Computed values

GGA-PBEsol predicts that Ir7Ni3 (space group C2/m) (+0.75% isotropic strain within the (001) plane) has a DOS near EF (about ±0.2 eV) of 1.588 states/eV per atom, a spin polarization near the Fermi level of 1.87 %, a maximum local spin moment of 0.261 μB, an energy difference ΔE with respect to the unstrained lattice of 2.466 meV/atom and a mean in-plane normal stress in the tension-positive convention of 4.271 GPa.
v2-sregTM predicts that BaMnAs (space group P4/nmm) has a DOS near EF (about ±0.2 eV) of 0.581 states/eV per atom, a spin polarization near the Fermi level of -34.09 % and a maximum local spin moment of 2.039 μB.